Calculated properties

Formula; Symmetry; Case; Theory; Remark; Result
the reaction CNH2* → NH2* + C* on Ru(10-15); -; -; r2SCAN+rVV10//rev-vdW-DF2; the same calculation in rev-vdW-DF2 missed its lab check; activation barrier from the adsorbed reactant 1.02 eV
gas-phase ligand-exchange reaction TiF4 + Zn(C2H5)2 → Ti(C2H5)F3 + Zn(C2H5)F; -; -; PBE0-D3(BJ)//ωB97X-D3(BJ); "not checked against measurements; the saddle lies below the separated products"; activation enthalpy at 298 K (from separated reactants, singlet path) 18.1 kJ/mol
normal In-O bond near the amorphous SiO2/amorphous InGaZnO4 interface (model 2); -; 0.4 Å into the amorphous SiO2 from interface 1, total charge 0, reaction: In-O + HF → In-F + H-O; RPBE; "one path at one site in one model; the bonds that change differ from those named; no saddle lies above both ends; not checked against measurements"; energy of the transition state relative to the neutral site alone and HF in the gas 1.66 eV
MFM capacitor at 0 V (ferroelectric: tetragonal P4mm KNbO3 (001), both electrodes: Ag (001)); -; 16 cation planes thick, ending in NbO2 below and KO above, fcc Ag strained to fit the film, abrupt single-domain model, polarized toward the top interface, reached by spontaneous reversal from the opposite polarity, at the interface that the polarization points away from; r2SCAN+rVV10; not checked against measurements; "areal density of contacts from the film's O to the electrode's Ag 12.7 per nm²; shortest length of contacts from the film's O to the electrode's Ag 2.45 Å; mean length of contacts from the film's O to the electrode's Ag 2.46 Å; areal density of contacts from the film's Nb to the electrode's Ag 25.4 per nm²; shortest length of contacts from the film's Nb to the electrode's Ag 3.36 Å; mean length of contacts from the film's Nb to the electrode's Ag 3.36 Å"
amorphous In2O3; -; O atom (bonded to 4 In at 2.18 to 2.28 Å), defect-free, quenched sample 2; r²SCAN; "such values missed their lab check; a learned potential made the glass"; "quadrupole coupling C_Q of ¹⁷O 1.00 MHz; field-gradient asymmetry η 0.76"
bond scission in SiI4* giving SiI3* + I* on Si-terminated tetragonal MoSi2(112) after adsorption of an additional 7.3 Si atoms nm⁻²; -; 1.24 nm² cell; RPBE//rev-vdW-DF2; the search may have missed a lower arrangement of the layer; energy of the transition state relative to the gas-phase reactant 0.94 eV
bare wurtzite ZnO(10-10); -; "etch step *OH + *OH → *O + H2O(g) (H2O forming from OH and a neighbouring OH; once the site has reacted with 2 HCl), 1.34 nm² cell"; r2SCAN+rVV10; "not checked against measurements; other bonds change too; the initial surface may have a lower form"; reaction energy (to the separated products, at the best site found) 1.99 eV
β-Si3N4; No. 176; Si self-interstitial (Si_i), net spin 1 μB at charge -1 and 0 μB at charge -2; HISS + one-dimensional multiphonon theory with HSE06 coupling; "other routes probably dominate; depends on where the coupling is taken; such values missed their lab check badly, and real capture can be far faster"; direct multiphonon capture cross-section at 300 K (electron capture at charge -1) 9.4e-21 cm²
(2×1)-reconstructed Si0.5Ge0.5(100) surface with each dimer atom capped by a single hydrogen atom; -; reaction Si-H* + MoO2Cl2 → Si-MoO2Cl* + HCl (ligand exchange on a hydrogen-ended surface), 1.22 nm² cell; rev-vdW-DF2//r2SCAN+rVV10; "not checked against measurements; one random arrangement of the alloy"; "adsorption energy before reaction (negative if bound) -0.39 eV; reaction energy (from the separated reactants to the separated products) 0.58 eV; reaction energy (from the separated reactants to the adsorbed products, before desorption) 0.30 eV; desorption energy of the gaseous product 0.29 eV"
AlH(CH3)2I(a) → AlH(CH3)I(a) + CH3(a) at the Al-terminated Al3Ti(110) surface; -; -; RPBE//rev-vdW-DF2; "this method puts whole depositions too far uphill; a bond is so stretched that an adsorbate may be little more than its pieces"; reaction energy (each species adsorbed separately) -0.25 eV
initial complex formed between PtCl2(CO) and CH4 in the gas phase before the oxidative-addition step that yields PtH(CH3)Cl2(CO); -; singlet; ωB97M-V//ωB97X-D3(BJ); not checked against measurements; enthalpy at 298 K relative to the separated reactants -54.1 kJ/mol
the gas-phase ion-pair formation e⁻ + SO → S⁺ + O⁻ + e⁻; -; -; B2GP-PLYP-D3(BJ)//ωB97X-D3(BJ); not checked against measurements; thermochemical threshold energy at 0 K 14.17 eV